Simulation summary

Crystal; Space group; System; Theory; Remark; Result; expt.
SiO2 (silicon dioxide); Pmma, orthorhombic; N_{O} (site 2 of 4), 1 in 24; evGW@r²SCAN; -; calculated energy gap between occupied and unoccupied states 6.076 eV; -
CdGePAs; I212121, orthorhombic; -; GGA-PBEsol; -; "length of lattice vector a 5.776 Å; b 5.860 Å; cell length c 11.11 Å; ρ 5.137 g/cc; nearest-neighbor distance averaged over all atoms 2.424 Å; avg. distance from Cd to its 4 NNs 2.576 Å"; -
BaAgSeF; P4/nmm; (100) surface, 6.5 Å film; HSE06; -; calculated band gap 1.8 eV; -
Sb3AsS6; -; I substituting for S (site 4 of 6) in a sheet, 1 in 18; LDA; -; WF 4.7 eV; -
anatase titania(110) surface; -; 5.3 Å film; MACE-MPA-0 (machine-learned potential); -; specific surface energy 0.9 J m⁻²; TiO2 (anatase, I41/amd): mean surface energy 0.74 J/m² (anhydrous surface)
La3Fe2B2N3(100) surface; I4/mmm, tetragonal; 7.3 Å film; HSE06; doubtful: it includes the strain energy of another functional's geometry; specific surface energy 1.3 J m⁻²; -
YAgSe2; P-3m1, trigonal; -; GGA-PBEsol; -; compression modulus 68 GPa; -
Ga3NP2; Imm2, orthorhombic; -; evGW0@r²SCAN; -; calculated minimum direct energy gap 1.389 eV; -
Ta3NbMoS10; R3m, rhombohedral; V_{S}^{0} (site 6 of 10), 45-atom cell, from the pure elements; HSE06+D3(BJ); doubtful: it includes the strain energy of another functional's geometry; E_form 3.2 eV; -
MgSe (magnesium selenide); Pmmn, orthorhombic; -; HSE06; -; "calculated largest spacing between adjacent energy levels near the Fermi level 3.558 eV; calculated energy gap between occupied and unoccupied states 3.558 eV"; MgSe (zinc blende, F-43m): band gap 4.05 eV (300 K)
PdCuZnAl; P4mm, tetragonal; V_{Cu}^{0}, 32-atom cell, from the pure elements; r²SCAN; -; E_form 0.6 eV; -
Ag2Te2Se(100) surface; C2/m, monoclinic; 13.8 Å film; TASK; -; calculated band gap 0.0 eV; -
Pd2CuIn(11-20) surface; P3m1, trigonal; 4.4 Å film; HISS; -; D(E) averaged from about 0.2 eV below to about 0.2 eV above E_F 0.636 states/eV per atom; -
ordered InTe0.5Se0.5; P-3m1, trigonal; 2D sheet, 2 layers; LDA; -; hole effective mass (harmonic mean over directions) 1.444 m0; -
BiSb3Se6(010) surface; P21/m, monoclinic; 8.0 Å film; r²SCAN; -; IP 5.5 eV; -
HfZrNb2Sn2(100) surface; I4mm, tetragonal; 6.0 Å film; r²SCAN; -; D(E) averaged from about 0.2 eV below to about 0.2 eV above E_F 1.188 states/eV per atom; -
V3W2Al; P4/mmm, tetragonal; neutral vanadium antisite on the Al site, 24-atom cell; r²SCAN; -; "average nearest-neighbor outward relaxation at the defect site -0.011 Å; largest host-atom relaxation distance 0.079 Å"; -
MoP2 (molybdenum diphosphide); Cmc21, orthorhombic; Cr_{Mo}, 1 in 12; HSE06; -; substitution energy E_sub 1.6 eV; -
Au2Zn3; P-3m1, trigonal; -; HSE06; -; D(E) averaged from about 0.2 eV below to about 0.2 eV above E_F 0.272 states/eV per atom; -
MnCoO4; C2/m, monoclinic; 2D sheet, 2 layers; r²SCAN; -; calculated band gap 0.4 eV; -
LaZn2As2(10-11) surface; P-3m1, trigonal; 9.7 Å film; HSE06; -; calculated band gap 0.0 eV; -
Be2Zn3SSe4; I-4m2, tetragonal; -; GGA-PBEsol; -; cell volume per atom 19 A^3/atom; -
Al2O3; Pbcn; Zn substituting for Al, 1 in 16; PET-OMat-S (machine-learned potential); doubtful: the cell isn't fully relaxed; substitution energy E_sub 4.9 eV; -
SrAs2SeS3; P1, triclinic; -; MACE-MPA-0 (machine-learned potential); -; "Hill-averaged shear modulus G_H 9.79 GPa; E_VRH 25.28 GPa; largest normal-mode wavenumber at the simulation cell's Brillouin-zone center 361.5 cm^-1; E_mix (ref. SrAs2S4 and SrAs2Se4, both P1) -6.502 meV/atom; VRH Poisson's ratio 0.292; longitudinal acoustic velocity (polycrystalline average) 3.130 km s⁻¹"; -
Ti3FeIr2(110) surface; P4/mmm, tetragonal; 4.1 Å film; r²SCAN+rVV10; -; WF 4.3 eV; -
MgLa3Al2; P4/mmm; Ni substituting for Al, 1 in 8; MACE-MPA-0 (machine-learned potential); -; substitution energy E_sub 0.4 eV; -
Ru4FeAl3; P4/mmm, tetragonal; -; HSE06; -; "D(E) averaged from about 0.4 eV below to about 0.4 eV above E_F 0.456 states/eV per atom; maximum atom-resolved spin moment 3.293 Bohr magnetons"; -
BaIn3Bi; I4mm; (100) surface, 7.3 Å film; HSE06; doubtful: the cells may differ in a second way, such as a distortion that only some of them made, so their differences needn't come from the stated change; D(E) averaged from about 0.2 eV below to about 0.2 eV above E_F 0.376 states/eV per atom; -
ZrMoGe(001) surface; Pnma, orthorhombic; 12.4 Å film; vdW-DF2; doubtful: it includes the strain energy of another functional's geometry; specific surface energy 1.7 J m⁻²; -
Zr2InN; P21/m, monoclinic; -; LDA; -; D(E) averaged from about 0.4 eV below to about 0.4 eV above E_F 0.529 states/eV per atom; -
TiNb2WAl12; Cmm2, orthorhombic; V_{Nb}^{0} (site 1 of 2), 48-atom cell, from the pure elements; r²SCAN+rVV10; -; E_form 2.9 eV; -
RhPd4Pt4; Cm, monoclinic; -; r²SCAN; -; "avg. distance from Pt to its 12 NNs 2.765 Å; avg. distance from Pd to its 12 NNs 2.765 Å"; -